Crystal & Symmetry & Case & Method & Remark & Calculated smallest direct gap [eV] & experiment \\
\hline
BaSr2Zn3O6 & C2 & at 4.5 GPa & HSE06 hybrid DFT & - & 4.061 & - \\
CdS & I4/m & - & HSE06 hybrid DFT & - & 2.308 & CdS (P63mc): band gap = 2.4 eV (bulk) \\
NiAs-type magnesium selenide & P63/mmc & +3% equibiaxial strain in (0001) & HSE06 hybrid DFT & - & 2.844 & unstrained MgSe (zinc blende, F-43m): band gap = 4.05 eV (300 K) \\
CaCdAl8O14 & C2 & -0.75% uniaxial strain along [010] & HSE06 hybrid DFT & - & 5.242 & - \\
half-Heusler TiIrAs & - & +1% equibiaxial strain in (001) & PBE0 & - & 2.112 & - \\
Cd4ZnTe5 & Imm2 & - & r2SCAN+D4 & - & 1.219 & Cd0.8Zn0.2Te (alloy, F-43m): optical gap = 1.57 eV (300 K, transmission cut-on energy, optical transmission) \\
YAlN2 & P3m1 & - & DFT (PBEsol) & - & 2.396 & - \\
GeSiC & Imm2 & - & HSE12 & doubtful & 0.588 & - \\